DFT results

Within r2SCAN meta-GGA, ordered Hf0.25Ti0.75 (P63/mmc) is found to have a density of 7.19 g/cm³, an energy above competing phases of 44 meV/atom, a cohesive energy of 5.07 eV/atom and a states at Fermi level of 0.88 per eV per atom.
Pd4LaBaRa2 (Pm) was studied in r2SCAN meta-GGA, where its bulk modulus equals 36 GPa.